DFT results

r²SCAN+rVV10 run on N6Ti5Zr (C2/m, No. 12) finished: near-Fermi-level density of states (DOS, window half-width ≈ 0.4 eV) = 0.395 states/eV per atom
PET-OMat-S (machine-learned potential) run on CuIr2 (I4/mcm, No. 140) finished: Hill-averaged shear modulus GH = 47.74 GPa, modulus of elasticity (Hill average) = 134.4 GPa, C11 = 289.9 GPa, C12 = 216.9 GPa, C13 = 200.0 GPa, C33 = 392.4 GPa
PET-OMAD-S (machine-learned potential) run on MoPt2-type Ni2V, +2% strain along [100], no Poisson relaxation finished: energy difference ΔE with respect to the unstrained lattice = 4.419 meV/atom, uniaxial stress σ (positive in tension) = 6.165 GPa
PBE+D3(BJ) run on OS3Zn4 (Cm, No. 8), +2.4% equibiaxial strain in (010), other strain components zero finished: harmonic mean of the directional hole effective masses = 0.367 mₑ, energy difference ΔE with respect to the unstrained lattice = 11.25 meV/atom, direction-averaged in-plane stress σip (positive for tension) = 4.205 GPa